coincidence site lattice boundary in molybdenum (Σ27, (552) boundary plane) by DFT (r2SCAN) -> grain boundary excess energy 2.26 J/m2, excess volume per unit grain boundary area 0.291 Å, specific resistance AR 0.682 fΩ m²
GB in Ru with boundary plane (20-21) by PET-MAD (a learned potential) -> grain boundary excess energy 0.824 J/m2, excess volume per unit grain boundary area 0.114 Å
Cu Σ3(111) grain boundary by DFT (r2SCAN) -> grain boundary excess energy 0.0301 J/m2, excess volume per unit grain boundary area 0.00918 Å, specific resistance AR 0.02888 fΩ m²